DFT results

m-hafnium oxide, Y-for-Hf substitution (YHf), charge +1, spin 1, about C1 symmetry, nucleus: O with 2 Hf at 2.04 to 2.25 Å and 1 Y at 2.27 Å, 2.81 Å from the atom with the most spin
functional: r²SCAN on HSE06 geometries
remark: a lower, rearranged state exists
¹⁷O quadrupole coupling constant: -7.09 MHz
spin density integrated over the atom's Voronoi cell: 0.485 electrons